Q: What does optB88-vdW give for Cd3CoSe2S2 in No. 38 (remark: doubtful: it includes the strain energy of another functional's geometry)?
A: The formation energy referenced to the Amm2 phases of Cd3CoS4 and Cd3CoSe4 is 2.632 meV/atom.